Calculated properties

r2SCAN+SOC predicts that the In2Se (0001) surface (P6_3/mmc, no. 194) (d_slab = 22.5 Å) has a WF of 3.52 eV. DFT (PBEsol) gives the Co2Nb (10-10) surface (P6_3/mmc, no. 194) (d_slab = 8.2 Å) a WF of 4.31 eV. r2SCAN+rVV10 gives the (100) surface of Ta2VSi2 (P4/mbm) (12.9 Å film) a WF of 4.51 eV. r2SCAN meta-GGA predicts that the (100) surface of SrRh2Sn2 (I4/mmm) (4.4 Å film) has a WF of 4.02 eV. HSE06 hybrid DFT gives the W3V4Ti2 (10-11) surface (P-3m1, no. 164) (d_slab = 10.2 Å) (remark: doubtful) a WF of 3.66 eV. r2SCAN meta-GGA predicts that the AlCu5AgPt (11-20) surface (R3m, no. 160) (d_slab = 10.4 Å) has a WF of 4.78 eV. r2SCAN meta-GGA predicts that the MoW3 (100) surface (I4/mmm, no. 139) (d_slab = 11.1 Å) has a WF of 4.72 eV. r2SCAN+SOC gives the PtZr2Mg (110) surface (P4mm, no. 99) (d_slab = 4.7 Å) a WF of 3.68 eV. HISS predicts that the Au4NiY5 (110) surface (P4/mmm, no. 123) (d_slab = 5.0 Å) has a WF of 3.27 eV. HSE06 hybrid DFT predicts that the Ga2CuTe4 (101) surface (I-42m, no. 121) (d_slab = 5.2 Å) has a WF of 5.65 eV. HSE12s predicts that the (11-20) surface of NbInS2 (P-6m2) (8.2 Å film) has a WF of 4.15 eV. BEEF-vdW gives a (101)-oriented film of AgTiZr (thickness ≈ 10 Å, Li substituted for the outermost Ag) (remark: doubtful) a WF of 3.48 eV.